At the optB88-vdW//rev-vdW-DF2 level, splitting of CCHC(CC)CC* into CCHCCC* + C2* on the mixed aluminum/ruthenium-terminated RuAl(110) surface (remark: the same calculation in rev-vdW-DF2 missed its lab check) shows a reaction barrier measured from the adsorbed reactant of 1.15 eV.
At the optB88-vdW//rev-vdW-DF2 level, the reaction HCOOH* → CHOH* + O* on Ru(0001) precovered with 2.0 CH2CHCHCH2 per nm² (1.02 nm² cell) (remark: the same calculation in rev-vdW-DF2 missed its lab check on clean surfaces' barriers) shows a reaction barrier measured from the adsorbed reactant of 0.82 eV and a ΔEa,app (covered − clean), with gas-phase reference states of 0.10 eV.
According to r2SCAN+rVV10//rev-vdW-DF2, the reaction Al(N(CH3)2)(acac)* → Al(N(CH3)2)* + acac* on Al/Cu-terminated η2-CuAl(001) (axes b < c < a) (acac: acetylacetonate) (remark: the same calculation in rev-vdW-DF2 missed its lab check) has a reaction barrier measured from the adsorbed reactant of 2.11 eV.
According to r2SCAN+rVV10//rev-vdW-DF2, dissociation of adsorbed Pt(cyclo[CCHCHCHCH]) into Pt* and cyclo[CCHCHCHCH]* on Pt(111) (remark: the same calculation in rev-vdW-DF2 missed its lab check; an adsorbate's ring lies on the surface, and has nearly left its metal; the saddle has no imaginary mode on a rigid slab) has a reaction barrier measured from the adsorbed reactant of 0.98 eV.
At the rev-vdW-DF2 level, the reaction Cu(hfac)(cod)* → Cu(cod)* + hfac* on Al-terminated θ-CuAl2(001) precovered with 15.9 Al per nm² (1.83 nm² cell, cod: 1,5-cyclooctadiene, hfac: hexafluoroacetylacetonate) (remark: this method missed its lab check on clean surfaces' barriers; the surface itself rearranges; the saddle has no imaginary mode on a rigid slab) shows a reaction barrier measured from the adsorbed reactant of 0.18 eV.
At the r2SCAN+rVV10//rev-vdW-DF2 level, the reaction Ti(CH3)Cl3* → TiCl3* + CH3* on Al-terminated γ-TiAl(110) precovered with 3.7 CH3CH(CH2)CH3 per nm² (1.37 nm² cell) (remark: the same calculation in rev-vdW-DF2 missed its lab check on clean surfaces' barriers; the layer rearranges into a higher form than its reference, and a lower one may exist; the saddle has no imaginary mode on a rigid slab; may include a further rebuilding of the surface; the slab's lower magnetic state isn't used) shows a reaction barrier measured from the adsorbed reactant of 0.73 eV.
According to RPBE//rev-vdW-DF2, the reaction Hf(MeCp)2(CH3)* → Hf(MeCp)2* + CH3* on Si-terminated HfSi(210) (axes b < c < a) has a reaction barrier measured from the adsorbed reactant of 0.97 eV.
According to RPBE//rev-vdW-DF2, CH3C(CH)OH* → CH3C(C)OH* + H* on Ir(100) has a reaction barrier measured from the adsorbed reactant of 0.64 eV.
According to r2SCAN+rVV10//rev-vdW-DF2, the dissociation of adsorbed RhCl(PF3)2 into adsorbed Rh(PF3)2 and Cl on CH3-precovered Rh(211) (7.9 CH3 per nm²) (1.78 nm² cell) (remark: the same calculation in rev-vdW-DF2 missed its lab check on clean surfaces' barriers; the layer rearranges into a higher form than its reference, and a lower one may exist; a pose with a barely broken bond is lower; an adsorbed state may be short-lived; the barrier may be too high, as the path starts above the reactants' lowest state; the saddle has no imaginary mode on a rigid slab; the search may have missed a lower arrangement of the layer; the slab's lower magnetic state isn't used) has a reaction barrier measured from the adsorbed reactant of 0.66 eV.
At the RPBE//rev-vdW-DF2 level, SiH3Cl* → SiH3* + Cl* on the Si-terminated MnP-type RhSi(011) surface (b < a < c setting) with 12.6 Si nm⁻² preadsorbed (1.58 nm² cell) (remark: the search may have missed a lower arrangement of the layer; the reactant is unbound in this method, so this means little) shows a reaction barrier measured from the adsorbed reactant of 0.71 eV.
According to rev-vdW-DF2, the reaction Al(CH3)(Cp)* → Al(Cp)* + CH3* on Al-terminated Ni2Al3(10-11) (remark: this method missed its lab check; the barrier may be too low, as DFT didn't follow the whole path) has a reaction barrier measured from the adsorbed reactant of 0.40 eV.
According to optB88-vdW//rev-vdW-DF2, cleavage of SiH3Cl* into SiH2Cl* + H* on a tetragonal MoSi2(112) slab terminated by Si and pre-covered by 4.0 PF3 per nm² (1.24 nm² cell) (remark: the same calculation in rev-vdW-DF2 missed its lab check on clean surfaces' barriers; an adsorbed state may be short-lived; the layer has a lower arrangement that the search missed; the search may have missed a lower arrangement of the layer) has a reaction barrier measured from the adsorbed reactant of 0.51 eV.
According to rev-vdW-DF2, the reaction HCl* → Cl* + H* on Al-terminated Al3Ta(110) precovered with 8.6 Cl per nm² (1.4 nm² cell) (remark: this method missed its lab check on clean surfaces' barriers; the surface itself rearranges; the layer has a lower arrangement that the search missed; may include a further rebuilding of the surface) has a reaction barrier measured from the adsorbed reactant of 0.73 eV.
At the rev-vdW-DF2 level, the surface reaction SiClI3_ads → SiI3_ads + Cl_ads on CoSi2(110), Co/Si termination (remark: this method missed its lab check; a lower path, on which other bonds change too, may exist) shows a reaction barrier measured from the adsorbed reactant of 0.49 eV and a transition-state level on the energy profile, with the gas-phase reactant as zero of -0.66 eV.
According to r2SCAN+rVV10//rev-vdW-DF2, CH3N(CH2)CH2CH2N(CH3)CH3* dissociation to CH3N(CH3)CH2CH2NCH3* + CH2* on NiAl(100)-Al (remark: the same calculation in rev-vdW-DF2 missed its lab check; the program warned about an electronic state) has a reaction barrier measured from the adsorbed reactant of 0.94 eV.
At the rev-vdW-DF2 level, the reaction Mo((CH3)3CN)2(CH3NCH2)(N(CH3)2)* → Mo((CH3)3CN)2(N(CH3)2)* + CH3NCH2* on Si-terminated Mo5Si3(110) (remark: this method missed its lab check; the barrier may be too low, as DFT didn't follow the whole path) shows a reaction barrier measured from the adsorbed reactant of 0.22 eV.